Calculated properties

At the DFT (PBEsol) level, Cu3Te2 in P4mm, tetragonal shows a DOS within ~0.2 eV of E_F of 0.384 states/eV per atom, a ħω_p (directional average) of 4.034 eV, a Drude plasma frequency for light polarized in the basal plane of 4.346 eV, a Drude ħω_p (c-axis component) of 3.322 eV, a bulk resistivity × MFP, directional mean of 18.78 10⁻¹⁶ Ω m² and a basal-plane ρλ of 16.89 10⁻¹⁶ Ω m².
At the LDA (VWN) level, Fe3Co4Ge in P4/mmm, tetragonal (at 2 gigapascals) shows a DOS within ~0.2 eV of E_F of 0.919 states/eV per atom, a spin polarization P close to the Fermi level of -58.32 % and a max. atomic spin moment m_s of 2.760 Bohr magnetons.
At the r2SCAN meta-GGA level, SrCo2Ga2 in I4/mmm, tetragonal shows a DOS within ~0.2 eV of E_F of 0.348 states/eV per atom.
At the TPSS level, ZnTiTa in P4/nmm, tetragonal shows a DOS within ~0.2 eV of E_F of 0.754 states/eV per atom.
According to PBEsol+SOC, Gd2MnFe2 in Immm has a DOS within ~0.2 eV of E_F of 1.137 states/eV per atom, a max. atomic spin moment m_s of 6.864 Bohr magnetons and a max. abs. orbital moment on a single atom of 0.022 Bohr magnetons.
At the r2SCAN meta-GGA level, RuPt in P-3m1, trigonal shows a DOS within ~0.2 eV of E_F of 1.227 states/eV per atom, an avg. Fermi velocity v_F of 4.116 10⁵ m/s, a ħω_p (directional average) of 7.231 eV, a Drude plasma frequency for light polarized in the basal plane of 7.880 eV, a Drude ħω_p (c-axis component) of 5.716 eV and a bulk resistivity × MFP, directional mean of 5.162 10⁻¹⁶ Ω m².
At the SCAN level, YScAu2Ge2 in P3m1, trigonal shows a DOS within ~0.2 eV of E_F of 0.335 states/eV per atom.
At the BLYP level, MoB3 in R-3m shows a DOS within ~0.2 eV of E_F of 0.129 states/eV per atom.
According to DFT-LDA, AlZrSiN in P63mc, hexagonal (cell parameters taken from AlTiSiN) (remark: doubtful: the average over energy may be far from the value at the Fermi level itself, and can even change the other way) has a DOS within ~0.2 eV of E_F of 0.526 states/eV per atom.
According to HSE03, Rh2Cu3 in R-3m, rhombohedral (+0.5% biaxial strain parallel to (0001)) has a DOS within ~0.2 eV of E_F of 0.672 states/eV per atom, a ΔE vs. the undeformed cell of 0.698 meV atom⁻¹ and a direction-averaged in-plane stress σ_ip (positive for tension) of 1.684 GPa.
At the vdW-DF-cx level, WAg5 in R32, rhombohedral (remark: doubtful: the cells may be in different spin or electronic states, so their differences needn't come from the stated change) shows a DOS within ~0.2 eV of E_F of 0.996 states/eV per atom.
According to AM05, CuNi2AuN in P4/mmm has a DOS within ~0.2 eV of E_F of 0.516 states/eV per atom.
According to PBEsol+D4, GaAlNSb in Pmn21, orthorhombic has a DOS within ~0.2 eV of E_F of 0.302 states/eV per atom.
According to PBEsol+D3(BJ), CaCd3 in Pm-3m, cubic has a DOS within ~0.2 eV of E_F of 0.564 states/eV per atom and an avg. Fermi velocity v_F of 8.007 10⁵ m/s.
At the r2SCAN+SOC level, La2PtAl3 in R-3m shows a DOS within ~0.2 eV of E_F of 0.502 states/eV per atom.
At the r2SCAN+rVV10 level, ScNiMg in P-62m, hexagonal shows a DOS within ~0.2 eV of E_F of 0.818 states/eV per atom.